Computed values

MS2 gives monoclinic Sn₂Cd₄Se₃S₅ [Pm] (remark: doubtful: it includes the strain energy of another functional's geometry) a formation energy of -0.51 eV per atom. PBEsol predicts that Rb2Ni3S4 [Fmmm] has a formation energy of -0.78 eV per atom. r2SCAN+rVV10 predicts that TlHCl2 [P21/m] has a formation energy of -0.90 eV per atom. WC gives hexagonal Zn₃Ir₂NiLa₃ [P6̄2m] (remark: doubtful: it includes the strain energy of another functional's geometry) a formation energy of -0.51 eV per atom. PBEsol gives triclinic Hf₄CN₂ [P1] a formation energy of -1.38 eV per atom. WC predicts that tetragonal Zn₃AgRh₂ [P4/mmm] (remark: doubtful: it includes the strain energy of another functional's geometry) has a formation energy of -0.31 eV per atom. PBEsol predicts that Pb6Sn2TeS3Se4 [Cm] has a formation energy of -0.49 eV per atom. HSE06 predicts that rhombohedral Zr₃Al₄O₁₂ [R3̄] has a formation energy of -3.30 eV per atom. r2SCAN gives orthorhombic Li₄K₂SbAs [Pmm2] a formation energy of -0.70 eV per atom. PET-OMat-S (machine-learned potential) predicts that monoclinic NiCo₈Pd₂ [C2/m] has a formation energy of 0.04 eV per atom. HSE06 predicts that monoclinic TiTa₃C₃Si [Cm] (remark: doubtful: it includes the strain energy of another functional's geometry) has a formation energy of -0.53 eV per atom. PET-OMAD-S (machine-learned potential) gives tetragonal AgAuLaGe₂ [I4̄m2] a formation energy of -0.59 eV per atom. PET-MAD-S 1.6 (machine-learned potential) gives monoclinic AgCuCs₄As₂ [C2/m] a formation energy of -0.45 eV per atom. HSE06 predicts that monoclinic PtTa₂Ge₂ [C2/m] has a formation energy of -0.40 eV per atom. HSE06 predicts that rhombohedral PtPd₂CoSe₆ [R3̄] has a formation energy of -0.26 eV per atom. PBEsol gives orthorhombic SnNa₂I₄ [Cmmm] a formation energy of -1.11 eV per atom. SevenNet-0 (machine-learned potential) gives rhombohedral Zn₇Ag₂Ca₃ [R3̄m] a formation energy of -0.27 eV per atom. BEEF-vdW predicts that Ti4WCo3 [P4/mmm] (remark: doubtful: it includes the strain energy of another functional's geometry) has a formation energy of -0.26 eV per atom. optPBE-vdW predicts that monoclinic Ta₂HfTe₆ [C2/m] has a formation energy of -0.47 eV per atom. PBEsol predicts that triclinic HgZn₂CdS₃Se [P1] has a formation energy of -0.55 eV per atom. PET-OMAD-S (machine-learned potential) gives rhombohedral BiHgAs [R3m] a formation energy of 0.07 eV per atom. LDA gives SrCaMg4Al4N8 [P1] (remark: doubtful: it includes the strain energy of another functional's geometry) a formation energy of -1.35 eV per atom. rev-vdW-DF2 gives rhombohedral Zr₂HfS₃Se₃ [R3] (remark: doubtful: it includes the strain energy of another functional's geometry) a formation energy of -1.53 eV per atom. r2SCAN predicts that orthorhombic In₅P₃S₃ [Pmm2] has a formation energy of -0.52 eV per atom.